First-principles data

r2SCAN predicts that PtSSe (P63mc) has a theoretical band-gap energy of 0.00 eV.